{"formula": "Mo in place of one Al atom 4.2 Å below the Al/Ru-terminated RuAl(110) surface", "xc": "rev-vdW-DF2", "remark": "this method missed its lab check on pure metals", "energy to replace one aluminum atom with molybdenum using the elemental solids as reservoirs [eV]": 0.58}
{"formula": "Ti₅Si₃(0001) slab with one Rh atom substituted at the Ti site 3.8 Å below its Si/Ti-terminated surface", "xc": "RPBE on rescaled rev-vdW-DF2 geometries", "remark": "the same calculation in rev-vdW-DF2 missed its lab check on pure metals", "energy to replace one titanium atom with rhodium using the elemental solids as reservoirs [eV]": -0.23}
{"formula": "Hf_Zr in a-Ni₅₀Zr₅₀", "case": "mean over sites", "xc": "RPBE on r²SCAN geometries", "remark": "not checked against measurements; a learned potential made the glass; only 2 sites gave a value", "formation energy of the substitutional atom, bulk Hf and Zr references [eV]": -0.03}
{"formula": "Al-terminated NiAl(100) with one Al atom in the surface plane replaced by As", "xc": "RPBE on rescaled rev-vdW-DF2 geometries", "remark": "the same calculation in rev-vdW-DF2 missed its lab check on pure metals; the clean slab may be magnetic; metastable, as the impurity lies lower away from the site", "E_form(As_Al) with respect to AsH₃(g) − 3/2 H₂(g) and solid Al [eV]": -0.47}